DFT results

the solution-phase reaction H3PO4 + Si(OH)(OSiH3)3 → Si(OH)(OSiH3)2(OP(O)(OH)2) + SiH3(OH) (solvent: water) (1 molar in pure water, molecules treated as undissociated, explicit solvent omitted) was studied in LC-ωPBE-D3(BJ)/SMD//B3LYP-D4 (remark: checked against only a few measurements), where its ΔG_rxn at 25 °C equals 6.5 kJ/mol. the solution-phase reaction H2SO4 + SiF2(OH)(OSiH3) → SiF2(OH)(OS(O)2(OH)) + SiH3(OH) (solvent: water) (1 molar in pure water, molecules treated as undissociated, explicit solvent omitted) was studied in PBE0-D3(BJ)/SMD//B3LYP-D4 (remark: checked against only a few measurements), where its ΔG_rxn at 25 °C equals 39.7 kJ/mol.